Calculated properties

YRh4NiGa2 [P4/mmm], neutral Y-on-Ga antisite (8-fold site), 32-atom cell by r2SCAN => N(E) within ~0.4 eV of EF 0.522 states/eV per atom, spin polarisation in the vicinity of the Fermi level -42.04 %, total magnetic moment per cell 6.369 μB, highest spin magnetic moment among all atomic sites 0.981 μB
CaIr2Sn2 [P4/nmm], neutral antisite Ir on the Sn sublattice (Ir_Sn) (4-fold site), 30-atom simulation cell by PBEsol => N(E) within ~0.4 eV of EF 0.529 states/eV per atom
TiNi2ZnAl4 [I4/mmm], Ti-site Zr (Zr_Ti), substituted fraction x = 1/4 by HSE06 => N(E) within ~0.4 eV of EF 0.315 states/eV per atom
Pd2In3 [P-3m1], Sn substituting for Pd, 1 in 12 by BEEF-vdW (remark: doubtful) => N(E) within ~0.4 eV of EF 0.273 states/eV per atom
V5S4 [I4/m], C substituting for S, 1 in 12 by LDA => N(E) within ~0.4 eV of EF 0.654 states/eV per atom
SrFeRhAs2 [I-4m2], neutral Sr vacancy (V_Sr), 25-atom simulation cell by r2SCAN => N(E) within ~0.4 eV of EF 0.429 states/eV per atom
Ti3ZnN [Pm-3m], neutral interstitial B (B_i), 35-atom simulation cell by LDA => N(E) within ~0.4 eV of EF 0.679 states/eV per atom
Ca2Pd [P31m] by r²SCAN+rVV10 => N(E) within ~0.4 eV of EF 0.454 states/eV per atom
rock-salt GaP [Fm-3m], neutral Ga vacancy, 32-atom cell by r2SCAN => N(E) within ~0.4 eV of EF 0.444 states/eV per atom
CsCl-type TiCo by v2-sregTM => N(E) within ~0.4 eV of EF 0.761 states/eV per atom, spin polarisation in the vicinity of the Fermi level 62.37 %, highest spin magnetic moment among all atomic sites 1.144 μB
Au5In [P2/m] by LDA => N(E) within ~0.4 eV of EF 0.307 states/eV per atom
MnSnSb2O8 [Cmmm] by r²SCAN-L (remark: not the ground state) => N(E) within ~0.4 eV of EF 0.167 states/eV per atom, spin polarisation in the vicinity of the Fermi level 84.37 %, highest spin magnetic moment among all atomic sites 4.348 μB
Mo4Cr [I4/m], neutral Mo vacancy (V_Mo), 25-atom simulation cell by r²SCAN+SOC => N(E) within ~0.4 eV of EF 0.663 states/eV per atom
TiNb2Zn6 [P6/mmm] by r2SCAN => N(E) within ~0.4 eV of EF 0.522 states/eV per atom
Y6Rh4Zn5Au [Amm2] by PBEsol => N(E) within ~0.4 eV of EF 0.721 states/eV per atom
TaNb2Si6 [C222], Si-site In (In_Si) (next to 2 Nb, 9 Si and 3 Ta), substituted fraction x = 1/24 by HSE06 => N(E) within ~0.4 eV of EF 0.245 states/eV per atom
ZrTiSn [P31m], neutral antisite Ti on the Zr sublattice (Ti_Zr), 27-atom simulation cell by r2SCAN => N(E) within ~0.4 eV of EF 0.722 states/eV per atom
MgZr4Se8 [C2/m], Se-site S (S_Se) (site 1 of 3), substituted fraction x = 1/16 by GFN1-xTB (tight binding) (remark: doubtful: it relaxed to a cell whose proportions differ from the given one's by over 8%) => N(E) within ~0.4 eV of EF 1.944 states/eV per atom
Ti2N [P-3m1] by LDA => N(E) within ~0.4 eV of EF 0.828 states/eV per atom
Ca2Cu3Ga2 [C2/m] by rMS-RPBEl => N(E) within ~0.4 eV of EF 0.445 states/eV per atom
Ra2ScPtO6 [Fm-3m], neutral Pt vacancy, 40-atom cell by r2SCAN => N(E) within ~0.4 eV of EF 0.689 states/eV per atom
Nb2Mo3Si10 [Fmmm], neutral antisite Si on the Mo sublattice (Si_Mo) (site 1 of 2), 45-atom simulation cell by HSE06 => N(E) within ~0.4 eV of EF 0.167 states/eV per atom
CsCl-type RuAl, Ru-site Gd (Gd_Ru), doped with 12.5% gadolinium by HISS => N(E) within ~0.4 eV of EF 0.272 states/eV per atom, spin polarisation in the vicinity of the Fermi level 5.54 %, total magnetic moment per cell 7.091 μB, highest spin magnetic moment among all atomic sites 7.187 μB
Sr4Zn3Ge [Pmm2], neutral Zn vacancy (V_Zn) (site 1 of 3), 32-atom simulation cell by r²SCAN+D3(BJ)-ATM => N(E) within ~0.4 eV of EF 0.679 states/eV per atom
Hf2TiCN2 [P-3m1] by optB88-vdW => N(E) within ~0.4 eV of EF 0.335 states/eV per atom
TiCoNi2Al4 [P4/mmm] by r2SCAN => N(E) within ~0.4 eV of EF 0.533 states/eV per atom
Sc3ZrN4 [Cmmm], neutral Zr vacancy, 32-atom cell by r²SCAN+D3(BJ) => N(E) within ~0.4 eV of EF 0.012 states/eV per atom
Ge6Si3C [Cm] by PBEsol (remark: doubtful: it relaxed to a cell whose proportions differ from the given one's by over 8%) => N(E) within ~0.4 eV of EF 0.075 states/eV per atom
tetragonal perovskite SrRuO3 [I4/mcm] by AM05 => N(E) within ~0.4 eV of EF 0.598 states/eV per atom, spin polarisation in the vicinity of the Fermi level -13.22 %, highest spin magnetic moment among all atomic sites 1.092 μB [lab value: SrRuO3 (perovskite, Pnma): ordered moment 1.4 μB (for Ru, neutron diffraction)]
Ca3PtZn8 [R-3m] by r2SCAN => N(E) within ~0.4 eV of EF 0.401 states/eV per atom
NbMoS2Se2 [C2/m] by rVV10 => N(E) within ~0.4 eV of EF 0.582 states/eV per atom
Y8SbTe4Se3 [R-3m], neutral Se vacancy (V_Se), 32-atom simulation cell by SOGGA11 => N(E) within ~0.4 eV of EF 0.529 states/eV per atom